We ran GLLB-SC on h-BN (P63/mmc) (+2% uniaxial strain along [0001]) (remark: doubtful) and found that its reciprocal of the direction-averaged inverse hole effective mass is 1.461 m₀.